First-principles data

PdAgZnIn (F-43m), (110) surface, 6.8 Å film
functional: GGA-PBEsol
E_vac − E_F: 4.52 eV

FeRh2Al8, (001) film, about 11 Å thick (on the ordered crystal's own axes), with Si for the outermost Al
functional: GGA-PBEsol
average distance from each atom to its closest neighbor: 2.476 angstrom
thickness d from the bottommost to the topmost atom: 9.170 angstrom
distance from a substituent to the closest unsubstituted atom of the slab: 2.543 angstrom

Cu3AgTi2 (P3m1, #156), (11-20) face, 8.1 Å thin film
functional: HSE
remark: doubtful: it includes the strain energy of another functional's geometry
surface energy per unit area: 1.17 J m-2

Al3Ga2AsSb4 (Cm, #8)
functional: GGA-PBEsol
polycrystalline longitudinal elastic wave velocity v_l: 4.551 km s⁻¹
polycrystalline transverse sound velocity: 2.582 km s⁻¹
θ_D from elastic constants: 282.7 K

GeCu2O4 (Fddd, #70), tellurium at the germanium position, 1/4 substitution
functional: GGA-PBEsol
remark: not the ground state
DOS within ~0.4 eV of E_F: 0.302 states/eV per atom
spin polarization ratio near the Fermi energy: -20.51 %
net spin magnetic moment per cell: 3.905 μB
largest atomic spin magnetic moment: 0.555 μB

UPS (P4/nmm), (100) surface, 14.8 Å film
functional: GGA-PBEsol
E_vac − E_F: 3.69 eV

PtRu2Ta (P4/mmm, #123)
functional: HSEsol
DOS within ~0.4 eV of E_F: 0.509 states/eV per atom

MnAl (manganese aluminum) (P4/mmm, #123), (101) face, 8.5 Å thin film
functional: GGA-PBEsol
E_vac − E_F: 4.71 eV

Bi2CaF8 (I4/mmm, #139), (101) face, 10.0 Å thin film
functional: HSE
EA: 2.96 eV

Y3ScO6 (R-3), S substituting for O (site 2 of 2), 1 in 24
functional: evGW0@r2SCAN
calculated width of the largest electronic gap close to E_F: 6.062 eV
calculated electronic gap between occupied and empty levels: 6.062 eV

NiZnLaGe2 (I-4m2, #119), indium at the zinc position, 1/5 substitution
functional: optB88-vdW
remark: doubtful: it includes the strain energy of another functional's geometry
substitution energy: 0.94 eV

GeSi8C3 (Pmm2, #25), neutral carbon vacancy defect (next to 2 C), supercell size: 48 atoms
functional: r2SCAN+rVV10
DOS within ~0.4 eV of E_F: 0.248 states/eV per atom

WNb2Zr2C5 (Cm, #8), neutral carbon vacancy defect (site 2 of 5), 30-atom supercell, referenced to the pure elements
functional: r²SCAN
E_form: 0.44 eV

GaLa2Te (R-3m, #166), (11-20) face, 6.5 Å thin film
functional: GGA-PBEsol
E_vac − E_F: 2.85 eV

InGa4Sb5 (I-4), (100) surface, 19.6 Å film
functional: GGA-PBEsol
surface energy per unit area: 0.66 J m-2

RbC2O2 (P-1), As substituting for C, 1 in 12
functional: HSE12
calculated width of the largest electronic gap close to E_F: 2.101 eV
calculated electronic gap between occupied and empty levels: 1.821 eV
net spin magnetic moment per cell: 1 μB
largest atomic spin magnetic moment: 0.184 μB